Calculated properties

Crystal  Case  Functional  Remark  Result
amorphous HfO2 with 6.7 OH/nm²  reaction HfCl4 → HfCl3* + Cl* at a full inhibitor layer of bis(dimethylamino)dimethylsilane (bound by SiMe2(NMe2)2 + H* → SiC4H12N* + C2H7N; 1.7 per nm²), less one molecule per cell,, 1.19 nm² cell, gas at 10 Pa  transition-state theory on rev-vdW-DF2//r2SCAN+rVV10  not checked against measurements; one patch of a glass that a learned potential made; with estimated vibrations  log10 of the rate constant of the reaction from the adsorbed state in s⁻¹ (250 °C) 8.0
Cu2O(100) with 5.6 bridging OH per nm² (a model of copper's native oxide)  reaction O-H* + Ru(tmm)(CO)3 → O-Ru(CO)3(tmm·H)* (Ru(tmm)(CO)3 = tricarbonyl(trimethylenemethane)ruthenium) at a full inhibitor layer of ethanol (bound by EtOH + OH* → C2H5O* + H2O; 5.6 per nm²), less one molecule per cell,, 1.43 nm² cell, gas at 10 Pa  transition-state theory on HSE06-D3(BJ)//r2SCAN+rVV10  not checked against measurements; with estimated vibrations  log10 of the rate constant of the reaction from the adsorbed state in s⁻¹ (250 °C) -9.4
bare Cu(111)  reaction SiH4 → SiH3* + H*, 0.88 nm² cell, gas at 10 Pa  transition-state theory on optB88-vdW//r2SCAN+rVV10  r2SCAN+rVV10 missed its lab check on sticking probabilities; the saddle may be that of another motion  log10 of the rate constant of the reaction from the adsorbed state in s⁻¹ (250 °C) 13.0; log10 of the reverse rate constant in s⁻¹ (250 °C) 8.2; log10 of the reaction probability per collision (250 °C) -2.0
methylated amorphous SiO2 (a model of SiOCH), with 2.8 Si-CH3 and 1.4 OH per nm²  reaction O-[C4H12NSi]* + RuCp2 → O-Ru(C5H5)* + [C4H12NSi]C5H5 (RuCp2 = bis(cyclopentadienyl)ruthenium) at a full inhibitor layer of bis(dimethylamino)dimethylsilane (bound by SiMe2(NMe2)2 + H* → SiC4H12N* + C2H7N; 0.7 per nm²), 1.45 nm² cell, gas at 10 Pa  transition-state theory on ωB97M-V//r2SCAN+rVV10  not checked against measurements; a higher saddle may lie on the way; one patch of a glass that a learned potential made; the slab may have a lower form; with estimated vibrations  log10 of the rate constant of the reaction from the adsorbed state in s⁻¹ (250 °C) -23.9
clean Mo(110)  reaction [C4H7O]* + Hf(NMe2)4 → NMe2* + [C4H7O]Hf(NMe2)3* (Hf(NMe2)4 = tetrakis(dimethylamido)hafnium) at a full inhibitor layer of butanal (bound by butanal → C4H7O* + ½ H2; 5.9 per nm²), 1.54 nm² cell, gas at 10 Pa  transition-state theory on optB88-vdW//r2SCAN+rVV10  not checked against measurements; from a constrained structure, not a true saddle; with estimated vibrations  log10 of the rate constant of the reaction from the adsorbed state in s⁻¹ (250 °C) -43.2
amorphous Al2O3 with 7.2 OH/nm²  reaction O-H* + HfCpCl3 → O-HfCl3* + CpH (HfCpCl3 = trichloro(cyclopentadienyl)hafnium), 1.11 nm² cell, gas at 10 Pa  transition-state theory on rev-vdW-DF2//r2SCAN+rVV10  this method missed its lab check on sticking probabilities; a higher saddle may lie on the way; includes a surface proton's move; one patch of a glass that a learned potential made; other bonds change too; the slab has a lower form; with estimated vibrations  log10 of the rate constant of the reaction from the adsorbed state in s⁻¹ (250 °C) 3.0
w-CoO(0001) with a bridging OH density of 5.7 × 10¹⁴ cm⁻² (Co native oxide model)  reaction [C2H3O2]* + MoO2Cl2 → Cl* + [C2H3O2]MoO2Cl* at a full inhibitor layer of acetic acid (bound by AcOH + OH* → C2H3O2* + H2O; 5.7 per nm²), 1.40 nm² cell, gas at 10 Pa  transition-state theory on optB88-vdW//r2SCAN+rVV10  not checked against measurements; from a constrained structure, not a true saddle; its electronic state is in doubt; this method nearly closes the oxide's gap; with estimated vibrations  log10 of the rate constant of the reaction from the adsorbed state in s⁻¹ (400 °C) 12.6; log10 of the forward rate per site in s⁻¹, ignoring the reverse reaction (400 °C) 2.8
pristine TiN(100)  reaction ZnEt2 → ZnEt* + Et* (ZnEt2 = diethylzinc), 1.16 nm² cell, gas at 10 Pa  transition-state theory on optB88-vdW//r2SCAN+rVV10  r2SCAN+rVV10 missed its lab check on sticking probabilities; with estimated vibrations  log10 of the rate constant of the reaction from the adsorbed state in s⁻¹ (250 °C) 2.3
clean W(110)  reaction [CH3S]* + Hf(NMe2)4 → NMe2* + [CH3S]Hf(NMe2)3 (Hf(NMe2)4 = tetrakis(dimethylamido)hafnium) at a full inhibitor layer of methanethiol (bound by MeSH → CH3S* + ½ H2; 8.1 per nm²), 1.48 nm² cell, gas at 10 Pa  transition-state theory on optB88-vdW//r2SCAN+rVV10  not checked against measurements; from a constrained structure, not a true saddle; with estimated vibrations  log10 of the rate constant of the reaction from the adsorbed state in s⁻¹ (250 °C) -40.5
a-Si3N4 with 4.3 NH2/nm² and 4.3 NH/nm²  reaction [C4H7O2]* + Ru(EtCp)2 → EtCp* + [C4H7O2]Ru(EtCp) (Ru(EtCp)2 = bis(ethylcyclopentadienyl)ruthenium) at a full inhibitor layer of butanoic acid (bound by nPrCOOH + NH2* → C4H7O2* + NH3; 4.3 per nm²), 1.16 nm² cell, gas at 10 Pa  transition-state theory on optB88-vdW//r2SCAN+rVV10  not checked against measurements; from a constrained structure, not a true saddle; its edge-sharing tetrahedra may be unusually reactive; one patch of a glass that a learned potential made; the slab has a lower form; with estimated vibrations  log10 of the rate constant of the reaction from the adsorbed state in s⁻¹ (250 °C) -66.6
2×1-reconstructed Si(100) with both atoms of each dimer terminated by one H apiece  reaction TiBr4 → TiBr3* + Br* (opening one of the surface's Si-Si bonds), 1.18 nm² cell, gas at 10 Pa  transition-state theory on optB88-vdW//r2SCAN+rVV10  r2SCAN+rVV10 missed its lab check on sticking probabilities; with estimated vibrations  log10 of the rate constant of the reaction from the adsorbed state in s⁻¹ (250 °C) -1.1
amorphous TiO2 with 4.1 OH/nm²  reaction [C2H3O2]* + Ru(tmm)(CO)3 → [C2H3O2]Ru(tmm)(CO)2* + CO (Ru(tmm)(CO)3 = tricarbonyl(trimethylenemethane)ruthenium) at a full inhibitor layer of acetic acid (bound by AcOH + OH* → C2H3O2* + H2O; 4.1 per nm²), less one molecule per cell,, 1.46 nm² cell, gas at 10 Pa  transition-state theory on rev-vdW-DF2//r2SCAN+rVV10  not checked against measurements; an unconfirmed saddle; one patch of a glass that a learned potential made; with estimated vibrations  log10 of the rate constant of the reaction from the adsorbed state in s⁻¹ (250 °C) -6.4
bare Ru(0001)  reaction [C11H19O2]* + HfCp(NMe2)3 → NMe2* + [C11H19O2]Hf(C5H5)(NMe2)2* (HfCp(NMe2)3 = (cyclopentadienyl)tris(dimethylamido)hafnium) at a full inhibitor layer of 2,2,6,6-tetramethyl-3,5-heptanedione (enol) (bound by Hthd → C11H19O2* + ½ H2; 1.9 per nm²), 1.57 nm² cell, gas at 10 Pa  transition-state theory on optB88-vdW//r2SCAN+rVV10  not checked against measurements; from a constrained structure, not a true saddle; with estimated vibrations  log10 of the rate constant of the reaction from the adsorbed state in s⁻¹ (250 °C) -18.7
clean Co(0001)  reaction [C2H5O]* + Ru(EtCp)2 → EtCp* + [C2H5O]Ru(EtCp) (Ru(EtCp)2 = bis(ethylcyclopentadienyl)ruthenium) at a full inhibitor layer of ethanol (bound by EtOH → C2H5O* + ½ H2; 5.4 per nm²), less one molecule per cell,, 1.47 nm² cell, gas at 10 Pa  transition-state theory on optB88-vdW//r2SCAN+rVV10  not checked against measurements; a lower path may exist; from a constrained structure, not a true saddle; the reference layer relaxed to a lower form; with estimated vibrations  log10 of the rate constant of the reaction from the adsorbed state in s⁻¹ (250 °C) -23.1